Calculated properties

We ran MACE-MPA-0 (machine-learned potential) on Ti3Ni [P63/mmc] (remark: doubtful: the cell and its end members may not have kept one structure) and found that its energy of mixing from Ti and Ni in the P63/mmc structure is -85.80 meV/atom.